Calculated properties

We ran optB88-vdW on rev-vdW-DF2 geometries on an ordered monolayer of the sulfonic acid C6H6O3S (R-SO3H → RSO3* + ½ H2, R = phenyl) on bare Cu(111) substrate (1-molecule cell, 3.64 molecules/nm²) (remark: not checked against measurements; noisy by about 0.05 eV) and found that its substrate work function before coating is 5.08 eV.

When W solute at the bcc Mo Σ3 (110) twist boundary (substitutional at Mo site, 2.37 solute atoms/nm²) is calculated with r²SCAN (remark: the solute's site lies off the boundary plane), the minimum W-Mo internuclear distance is 2.71 angstrom, the QTAIM (Bader) atomic charge of the W solute is -0.14 e and the expansion normal to the boundary relative to the clean boundary is 0.00 angstrom.